First-principles data

1. rhombohedral Ag2Ni3Sn2 in R-3m, No. 166: DFT-HSE06 average DOS within approximately ±0.2 eV of the Fermi level 0.338 states/eV per atom
2. Ba2Pd2SiGe5 in Amm2: DFT-PBEsol average DOS within approximately ±0.2 eV of the Fermi level 0.352 states/eV per atom
3. hexagonal ZnRh3 in P-6m2, No. 187: v2-sregTM average DOS within approximately ±0.2 eV of the Fermi level 1.208 states/eV per atom, avg. Fermi velocity vF 3.235 10⁵ m/s
4. Pt3TeSe5 in P3m1: HSE06+D3(BJ) average DOS within approximately ±0.2 eV of the Fermi level 0.227 states/eV per atom
5. 2H-NbSe2 in P63/mmc: DFT (LDA) average DOS within approximately ±0.2 eV of the Fermi level 0.938 states/eV per atom
6. tetragonal TaRuRh2 in P4/mmm, No. 123: DFT-HSE06 average DOS within approximately ±0.2 eV of the Fermi level 0.472 states/eV per atom, avg. Fermi velocity vF 6.544 10⁵ m/s, G_VRH 179.3 GPa, E_Hill 449.1 GPa, elastic stiffness c11 461.4 GPa, elastic stiffness c12 251.2 GPa
7. hexagonal MoTaAlC in P-6m2, No. 187: DFT-HSE06 average DOS within approximately ±0.2 eV of the Fermi level 0.311 states/eV per atom
8. tetragonal Fe5Al4Si in P4/mmm, No. 123: optB86b-vdW average DOS within approximately ±0.2 eV of the Fermi level 1.031 states/eV per atom, spin polarisation of the electronic states near the Fermi level -52.75 %, maximum local spin moment 0.737 Bohr magnetons
9. rhombohedral InGa3AsBi3 in R3m, No. 160, fixed InGa3AsSb3 cell: HSE12 average DOS within approximately ±0.2 eV of the Fermi level 0.054 states/eV per atom
10. rhombohedral Ga3Al2N4As in R3m, No. 160: DFT-r2SCAN (remark: doubtful) average DOS within approximately ±0.2 eV of the Fermi level 0.130 states/eV per atom
11. monoclinic Pd3TeS3Se2 in Cm, No. 8, fixed Pt3TeS3Se2 cell: r2SCAN-L average DOS within approximately ±0.2 eV of the Fermi level 0.381 states/eV per atom
12. PbSi2CGe2 in Imm2: BEEF-vdW average DOS within approximately ±0.2 eV of the Fermi level 0.359 states/eV per atom
13. Ti2Ir3Ga in P4/mmm: revTPSS average DOS within approximately ±0.2 eV of the Fermi level 1.023 states/eV per atom
14. Ta3W2Co in P4/mmm, on the lattice of Ta3W2Mo: DFT (LDA) average DOS within approximately ±0.2 eV of the Fermi level 0.894 states/eV per atom
15. tetragonal NdFe2Si2 in I4/mmm, No. 139: TM average DOS within approximately ±0.2 eV of the Fermi level 0.770 states/eV per atom, spin polarisation of the electronic states near the Fermi level 19.95 %, maximum local spin moment 2.847 Bohr magnetons
16. tetragonal TaCo3 in I4/mmm, No. 139: DFT-r2SCAN average DOS within approximately ±0.2 eV of the Fermi level 0.865 states/eV per atom, avg. Fermi velocity vF 3.027 10⁵ m/s, spin polarisation of the electronic states near the Fermi level -65.98 %, maximum local spin moment 1.254 Bohr magnetons